First-principles data

## beta-gallium selenide (P6₃/mmc, no. 194), temperature: 300, carriers: holes, doping: 19
strained cells' stresses (r2SCAN+rVV10) results
longitudinal modulus M passed to AMSET: 58 GPa

## Hg₂Cd₅Zn₂Te₃Se₆ (P1, no. 1), temperature: 300, carriers: electrons, doping: 19
strained cells' stresses (r2SCAN+rVV10) results
longitudinal modulus M passed to AMSET: 74 GPa